Formula	Space group	Theory	Position of the reflectivity dip [nm]	dip reflectance [%]
Rh₃H₈	Pm3̄m, No. 221	r²SCAN	460	40
Al₂GaAg₃	P2₁/m, No. 11	r²SCAN	660	70
AgMg₄Ba₂Ge₃	P4̄m2, No. 115	r²SCAN	580	38
Al₈Y₃Sr	R3m, No. 160	r²SCAN	400	50
RuIrP	F-43m	r²SCAN	490	37
Er2Mo2C3	C2/m	r²SCAN	400	34
Mg3Cu2Zn9	Immm	r²SCAN	540	71
WTa₅	C2/m, No. 12	r²SCAN	550	43
SrY2AgAu2In3	Amm2	r²SCAN	520	49
Al₄TaZr	F4̄3m, No. 216	r²SCAN	720	48
Ca3Cd2Ga	P-3m1	r²SCAN	550	50
TiAuGa2	P4/mmm	r²SCAN	390	43
Al₃Sc	I4/mmm, No. 139	r²SCAN	420	53
Ru4PtGa5	P4/mmm	r²SCAN	640	36
PtYb₂	Pnma, No. 62	r²SCAN	740	54
In₂MgBa₄	R3̄m, No. 166	r²SCAN	710	38